First-principles data

Calculations on TiSiC2 [P63mc] (at 12 GPa) with HSEsol yield a computed band gap of 1.53 eV.